Calculated properties

crystal; case; theory; remark; result
R-3m CuAlO2(01-12) on P-43n Ag3PO4(110); -; r²SCAN+rVV10; -; "interface separation energy 1.20 J m-2; d_min (film–substrate) 1.89 angstrom; interface dipole potential 0.04 eV"
bcc Cr (111) deposited on trigonal La2O2S (0001); -; r²SCAN+rVV10; -; "d_min (film–substrate) 1.89 angstrom; interface dipole potential 0.89 eV"
interface of MgS0.3125Se0.6875 with CdS0.625Se0.375 on InP(001); -; HSE06 + SOC; -; "conduction band offset ΔEc (positive if lower in MgS0.3125Se0.6875) -1.305 eV; valence band offset ΔEv (positive if lower in CdS0.625Se0.375) -0.612 eV; computed band gap of MgS0.3125Se0.6875 3.653 eV; computed band gap of CdS0.625Se0.375 1.736 eV"
Y5Sn3 on GaP(001); -; r²SCAN with HSE06 band edges; this method failed its lab check; "Schottky barrier height for electrons 0.90 eV; Schottky barrier height for holes 1.33 eV"
amorphous ZrO2/largely disordered Nb3La interface; -; r2SCAN; "a learned potential made the glass; this method failed its lab check"; effective work function 3.568 eV
amorphous ZrO2/largely disordered Pb3Pd interface, with 7 O/nm² at the interface; -; r²SCAN with HSE06 band edges; "a learned potential made the glass; doubtful"; Schottky barrier height for holes 3.187 eV
I in Mo at 600 K; -; r2SCAN; -; "grain boundary segregation free energy -1.698 eV; grain boundary segregation energy for the lowest-energy site -2.300 eV; change in crystal volume due to one solute atom 4.682 Å^3"
Ni_Ti substitutional defect at the Ti3SiC2(0001)//4H-SiC(0001) interface; 3.05×10¹⁴ per cm²; r2SCAN; "an idealized interface; this method failed its lab check on Si and Ge"; "energy to transfer the dopant from the Ti3SiC2 interior to the interface 0.19 eV; ΔΦBn (doped − undoped) -0.08 eV"
P63/mmc Tb(0001) on P42/mnm SnO2(100); -; r²SCAN+rVV10; this method failed a lab check: work of separation; interface separation energy 5.22 J m-2
rhombohedral PdCoO2 (0001) deposited on cubic RuSi (100); -; r²SCAN+rVV10; -; "d_min (film–substrate) 2.34 angstrom; interface dipole potential -0.08 eV"
I-42d AgAlS2(101) on R-3m LaCuO2(01-12); -; r²SCAN+rVV10 with HSE06 band edges; -; "valence band offset ΔEv (positive if lower in LaCuO2) 0.42 eV; conduction band offset ΔEc (positive if lower in LaCuO2) -0.20 eV"
In0.75Al0.25As0.9375Sb0.0625/InAs on InAs(110); -; HSE06 + SOC; -; "conduction band offset ΔEc (positive if lower in In0.75Al0.25As0.9375Sb0.0625) -0.257 eV; valence band offset ΔEv (positive if lower in InAs) -0.007 eV; computed band gap of In0.75Al0.25As0.9375Sb0.0625 0.564 eV; computed band gap of InAs 0.300 eV"